Q: What does DFT (PBEsol) give for marcasite-type osmium diphosphide (Pnnm) (remark: doubtful)?
A: The hole mass (harmonic mean over directions) is 0.783 m_e.

Task: estimate the RPBE result for Al3P2Sb (I-4m2) (-0.8% biaxial strain parallel to (001)) (remark: doubtful).
Answer: hole mass (harmonic mean over directions) 0.377 m_e

Task: estimate the DFT (PBEsol) result for zinc-blende aluminum phosphide.
Answer: hole mass (harmonic mean over directions) 0.342 m_e, shear modulus (Hill average) 45.99 GPa, Young's modulus (Hill average) 117.3 GPa, elastic constant C11 128.3 GPa and elastic constant C12 66.17 GPa

Q: What does PBE+D3 give for ordered Mg0.5Zn0.5Te (P-4m2) (+0.5% biaxial strain parallel to (001))?
A: The hole mass (harmonic mean over directions) is 0.270 m_e, the energy relative to the unstrained cell is 0.234 meV/atom and the mean in-plane stress, positive in tension is 0.236 GPa.

Task: estimate the DFT (PBE) result for K5Na3O4 (P-43m) (remark: doubtful).
Answer: hole mass (harmonic mean over directions) 5.552 m_e

Q: What does GLLB-SC give for magnesium germanium nitride (R-3m) (+3% biaxial strain parallel to (0001))?
A: The hole mass (harmonic mean over directions) is 0.664 m_e.

Q: What does LDA (VWN) give for CsYTe2 (R-3m)?
A: The hole mass (harmonic mean over directions) is 0.318 m_e.

Task: estimate the DFT (PBEsol) result for AlBPSb (P3m1).
Answer: hole mass (harmonic mean over directions) 0.276 m_e, shear modulus (Hill average) 58.64 GPa, Young's modulus (Hill average) 144.8 GPa, elastic constant C11 181.5 GPa and elastic constant C12 49.06 GPa